harmonic transition-state theory on RPBE//rev-vdW-DF2 predicts that the formation of 2 CH3* from C2H6* on the Si termination of TiSi(210) (cell axes ordered b < c < a) (remark: the reactant is unbound in this method, so this means little) has a log10 of the forward rate constant in s⁻¹ (200 °C) of -17.2, a log10 of the forward rate constant in s⁻¹ (300 °C) of -12.1 and a log10 of the forward rate constant in s⁻¹ (400 °C) of -8.6.
harmonic transition-state theory on RPBE//rev-vdW-DF2 predicts that the reaction CH2NH* → CHNH* + H* on W(110) has a log10 of the forward rate constant in s⁻¹ (200 °C) of 10.8, a log10 of the forward rate constant in s⁻¹ (300 °C) of 11.2, a log10 of the forward rate constant in s⁻¹ (400 °C) of 11.5, a log10 of the backward rate constant in s⁻¹ (300 °C, per site at unit coverages) of 4.5 and a log10 of the reaction probability per collision from the gas (300 °C) of 0.0.
harmonic transition-state theory on RPBE//rev-vdW-DF2 gives the reaction CH2NH2* → CH2NH* + H* on N-terminated ε-TaN(10-11) a log10 of the forward rate constant in s⁻¹ (200 °C) of 3.8, a log10 of the forward rate constant in s⁻¹ (300 °C) of 5.3, a log10 of the forward rate constant in s⁻¹ (400 °C) of 6.4 and a log10 of the backward rate constant in s⁻¹ (300 °C, per site at unit coverages) of -5.1.
harmonic transition-state theory on RPBE//rev-vdW-DF2 predicts that CH3C(CH2)(CH3)N(ads) → CH3C(CH3)N(ads) + CH2(ads) on Mo(321) has a log10 of the forward rate constant in s⁻¹ (200 °C) of 7.1, a log10 of the forward rate constant in s⁻¹ (300 °C) of 8.2, a log10 of the forward rate constant in s⁻¹ (400 °C) of 9.1 and a log10 of the backward rate constant in s⁻¹ (300 °C, per site at unit coverages) of 6.4.
harmonic transition-state theory on optB88-vdW//rev-vdW-DF2 predicts that the reaction cyclo[C(CH2)CCCHCH]* → CH2C(C)CHCHC* on Sc/Si-terminated ScSi(010) (axes c < a < b) (remark: the same calculation in rev-vdW-DF2 missed its lab check on barriers) has a log10 of the forward rate constant in s⁻¹ (200 °C) of 3.2, a log10 of the forward rate constant in s⁻¹ (300 °C) of 5.0, a log10 of the forward rate constant in s⁻¹ (400 °C) of 6.3 and a log10 of the backward rate constant in s⁻¹ (300 °C) of 8.8.
harmonic transition-state theory on r2SCAN+rVV10//rev-vdW-DF2 predicts that the reaction SiH4* + Cl* → SiH3* + HCl* on Si-terminated C54-TiSi2(111) precovered with 7.3 Cl per nm² (1.36 nm² of surface per periodic cell) (remark: the same calculation in rev-vdW-DF2 missed its lab check on clean surfaces' barriers; the surface itself rearranges; the layer rearranges into a lower form than its reference; an adsorbed state may be short-lived; the layer has a lower arrangement that the search missed; the layer rearranges into a higher form than its reference, and a lower one may exist; may include a further rebuilding of the surface; a lower path may have been missed) has a log10 of the forward rate constant in s⁻¹ (200 °C, per site at unit coverages) of -5.9, a log10 of the forward rate constant in s⁻¹ (300 °C, per site at unit coverages) of -3.1, a log10 of the forward rate constant in s⁻¹ (400 °C, per site at unit coverages) of -1.0 and a log10 of the backward rate constant in s⁻¹ (300 °C, per site at unit coverages) of 1.7.
harmonic transition-state theory on optB88-vdW//rev-vdW-DF2 gives the reaction H2O2* → 2 OH* on Cu(111) (remark: the same calculation in rev-vdW-DF2 missed its lab check on barriers) a log10 of the forward rate constant in s⁻¹ (200 °C) of 11.9, a log10 of the forward rate constant in s⁻¹ (300 °C) of 12.0, a log10 of the forward rate constant in s⁻¹ (400 °C) of 12.1, a log10 of the backward rate constant in s⁻¹ (300 °C, per site at unit coverages) of -15.1 and a log10 of the reaction probability per collision from the gas (300 °C) of -0.2.
harmonic transition-state theory on rev-vdW-DF2 predicts that the ligand dissociation step Al(L)Cl* → AlCl* + L* (L = N,N'-dimethylacetamidinate) on the Al/Rh-terminated RhAl(110) slab (Me-amd: N,N'-dimethylacetamidinate) (remark: this method missed its lab check on barriers) has a log10 of the forward rate constant in s⁻¹ (200 °C) of 8.2, a log10 of the forward rate constant in s⁻¹ (300 °C) of 8.8, a log10 of the forward rate constant in s⁻¹ (400 °C) of 9.3 and a log10 of the backward rate constant in s⁻¹ (300 °C, per site at unit coverages) of 11.1.
harmonic transition-state theory on rev-vdW-DF2 predicts that SiCl3CH3* decomposition to CH3* + SiCl3* on an Si-terminated PtSi(011) slab with axes labelled so that b < a < c (remark: this method missed its lab check on barriers) has a log10 of the forward rate constant in s⁻¹ (200 °C) of -4.8, a log10 of the forward rate constant in s⁻¹ (300 °C) of -1.8, a log10 of the forward rate constant in s⁻¹ (400 °C) of 0.3, a log10 of the backward rate constant in s⁻¹ (300 °C, per site at unit coverages) of -12.7 and a log10 of the reaction probability per collision from the gas (300 °C) of -14.7.
harmonic transition-state theory on r2SCAN+rVV10//rev-vdW-DF2 gives the reaction NHNH* → NHN* + H* on Pt(111) (remark: the same calculation in rev-vdW-DF2 missed its lab check on barriers) a log10 of the forward rate constant in s⁻¹ (200 °C) of 6.4, a log10 of the forward rate constant in s⁻¹ (300 °C) of 7.6, a log10 of the forward rate constant in s⁻¹ (400 °C) of 8.5, a log10 of the backward rate constant in s⁻¹ (300 °C, per site at unit coverages) of 3.9 and a log10 of the reaction probability per collision from the gas (300 °C) of 0.0.
harmonic transition-state theory on rev-vdW-DF2 gives CH2NH2(ads) → CH2(ads) + NH2(ads) on Ir(111) (remark: this method missed its lab check on barriers) a log10 of the forward rate constant in s⁻¹ (200 °C) of -4.6, a log10 of the forward rate constant in s⁻¹ (300 °C) of -1.3, a log10 of the forward rate constant in s⁻¹ (400 °C) of 1.0 and a log10 of the backward rate constant in s⁻¹ (300 °C, per site at unit coverages) of 0.3.
harmonic transition-state theory on rev-vdW-DF2 predicts that the dissociation of adsorbed BC into adsorbed B and C on the Si-terminated (10-12) surface of NbSi2 (remark: this method missed its lab check on barriers; the saddle has no imaginary mode on a rigid slab; the surface itself rearranges; the barrier may be too low, as DFT didn't follow the whole path) has a log10 of the forward rate constant in s⁻¹ (200 °C) of -0.9, a log10 of the forward rate constant in s⁻¹ (300 °C) of 1.6, a log10 of the forward rate constant in s⁻¹ (400 °C) of 3.3 and a log10 of the backward rate constant in s⁻¹ (300 °C, per site at unit coverages) of 5.0.
harmonic transition-state theory on RPBE//rev-vdW-DF2 predicts that dissociation of adsorbed Si2 into 2 Si adatoms on the Al-terminated RuAl(100) surface has a log10 of the forward rate constant in s⁻¹ (200 °C) of 3.0, a log10 of the forward rate constant in s⁻¹ (300 °C) of 4.7, a log10 of the forward rate constant in s⁻¹ (400 °C) of 5.8 and a log10 of the backward rate constant in s⁻¹ (300 °C, per site at unit coverages) of 4.8.
harmonic transition-state theory on RPBE//rev-vdW-DF2 predicts that the reaction PO* → O* + P* on Ru(0001) has a log10 of the forward rate constant in s⁻¹ (200 °C) of 1.7, a log10 of the forward rate constant in s⁻¹ (300 °C) of 3.6, a log10 of the forward rate constant in s⁻¹ (400 °C) of 4.9 and a log10 of the backward rate constant in s⁻¹ (300 °C, per site at unit coverages) of 0.3.
harmonic transition-state theory on RPBE//rev-vdW-DF2 gives the reaction Mo((CH3)3CNH)(NH2)* + H* → Mo(NH2)* + (CH3)3CNH2* on Mo/N-terminated β-Mo2N(001) (remark: the program warned about an electronic state; only an estimate, as no saddle converged) a log10 of the forward rate constant in s⁻¹ (200 °C, per site at unit coverages) of -5.9, a log10 of the forward rate constant in s⁻¹ (300 °C, per site at unit coverages) of -2.5 and a log10 of the forward rate constant in s⁻¹ (400 °C, per site at unit coverages) of -0.1.
harmonic transition-state theory on RPBE//rev-vdW-DF2 predicts that the elementary step POF3* + * → PF2O* + F* on Rh(211) has a log10 of the forward rate constant in s⁻¹ (200 °C) of 8.2, a log10 of the forward rate constant in s⁻¹ (300 °C) of 9.0, a log10 of the forward rate constant in s⁻¹ (400 °C) of 9.6, a log10 of the backward rate constant in s⁻¹ (300 °C, per site at unit coverages) of 0.5 and a log10 of the reaction probability per collision from the gas (300 °C) of -8.5.
harmonic transition-state theory on rev-vdW-DF2 predicts that the reaction Ti(CH3CH(CH3)O)N* + H* → TiN* + CH3CH(CH3)OH* on N/Ti-terminated TiN(100) (remark: this method missed its lab check on barriers; the saddle is only one stage's, and another may be higher; DFT didn't follow the whole path) has a log10 of the forward rate constant in s⁻¹ (200 °C, per site at unit coverages) of -6.7, a log10 of the forward rate constant in s⁻¹ (300 °C, per site at unit coverages) of -3.1, a log10 of the forward rate constant in s⁻¹ (400 °C, per site at unit coverages) of -0.5 and a log10 of the backward rate constant in s⁻¹ (300 °C, per site at unit coverages) of 9.9.
harmonic transition-state theory on RPBE//rev-vdW-DF2 gives the reaction Ni(CH2CHCH)(Cp)* → Ni(Cp)* + CH2CHCH* on Ni-terminated δ-Ni2Si(100) (axes b < a < c) a log10 of the forward rate constant in s⁻¹ (200 °C) of 9.7, a log10 of the forward rate constant in s⁻¹ (300 °C) of 10.3, a log10 of the forward rate constant in s⁻¹ (400 °C) of 10.8 and a log10 of the backward rate constant in s⁻¹ (300 °C, per site at unit coverages) of 9.0.
harmonic transition-state theory on RPBE//rev-vdW-DF2 gives the reaction Al(N(CH3)2)2(iPr-amd)* → Al(N(CH3)2)2* + iPr-amd* on Al/Ni-terminated NiAl(110) (iPr-amd: N,N'-diisopropylacetamidinate) (remark: the barrier may be too low, as DFT didn't follow the whole path; the reactant is unbound in this method, so this means little) a log10 of the forward rate constant in s⁻¹ (200 °C) of 1.2, a log10 of the forward rate constant in s⁻¹ (300 °C) of 3.1 and a log10 of the forward rate constant in s⁻¹ (400 °C) of 4.5.
harmonic transition-state theory on rev-vdW-DF2 gives the reaction Ni(CH2CHCH2)(Cp)* + H* → Ni(Cp)* + CH3CHCH2* on Ni/Si-terminated NiSi(111) (remark: this method missed its lab check on barriers; the barrier may be far too high, as the path may not begin at the reactant's lowest pose; only an estimate, as no saddle converged) a log10 of the forward rate constant in s⁻¹ (200 °C, per site at unit coverages) of -0.9, a log10 of the forward rate constant in s⁻¹ (300 °C, per site at unit coverages) of 1.5, a log10 of the forward rate constant in s⁻¹ (400 °C, per site at unit coverages) of 3.3 and a log10 of the backward rate constant in s⁻¹ (300 °C, per site at unit coverages) of -15.9.
harmonic transition-state theory on rev-vdW-DF2 predicts that Al(CH3)2BrCl(ads) → Al(CH3)2Br(ads) + Cl(ads) on Al3Sc(111) with mixed Al/Sc termination (remark: this method missed its lab check on barriers) has a log10 of the forward rate constant in s⁻¹ (200 °C) of 10.5, a log10 of the forward rate constant in s⁻¹ (300 °C) of 10.8, a log10 of the forward rate constant in s⁻¹ (400 °C) of 11.0 and a log10 of the backward rate constant in s⁻¹ (300 °C, per site at unit coverages) of 8.2.
harmonic transition-state theory on RPBE//rev-vdW-DF2 predicts that the reaction EtCpH* → (EtCp)* + H* on Ru/Si-terminated CsCl-type RuSi(110) (EtCpH: 1-ethylcyclopentadiene) (remark: the reactant is unbound in this method, so this means little) has a log10 of the forward rate constant in s⁻¹ (200 °C) of 6.2, a log10 of the forward rate constant in s⁻¹ (300 °C) of 7.5 and a log10 of the forward rate constant in s⁻¹ (400 °C) of 8.5.
harmonic transition-state theory on rev-vdW-DF2 predicts that the dissociation of adsorbed Cp into adsorbed cyclo[CCHCHCHCH] and an adsorbed H atom on the Si-terminated CoSi2(111) surface (remark: this method missed its lab check on barriers) has a log10 of the forward rate constant in s⁻¹ (200 °C) of 5.9, a log10 of the forward rate constant in s⁻¹ (300 °C) of 7.3, a log10 of the forward rate constant in s⁻¹ (400 °C) of 8.3 and a log10 of the backward rate constant in s⁻¹ (300 °C, per site at unit coverages) of 5.2.
harmonic transition-state theory on rev-vdW-DF2 gives the surface step IrF2* + H* → IrF* + HF* on the Al/Ir-terminated (110) face of IrAl (remark: this method missed its lab check on barriers; the surface itself rearranges; a lower path, on which other bonds change too, may exist; only an estimate, as no saddle converged; further bonds break past the saddle) a log10 of the forward rate constant in s⁻¹ (200 °C, per site at unit coverages) of -1.4, a log10 of the forward rate constant in s⁻¹ (300 °C, per site at unit coverages) of 1.1, a log10 of the forward rate constant in s⁻¹ (400 °C, per site at unit coverages) of 2.8 and a log10 of the backward rate constant in s⁻¹ (300 °C, per site at unit coverages) of 4.9.